Simulation summary

- Ti-substituted SrTiO3 perovskite (1 Ti replacing Sr, 1 Sr vacancy, 8-f.u. cell), most stable configuration found, fully relaxed cell: HSE06 on r2SCAN+rVV10 geometries (remark: not checked against measurements) energy relative to 0.75 perovskite SrTiO3 + 0.375 rutile TiO2 284.4 meV per formula unit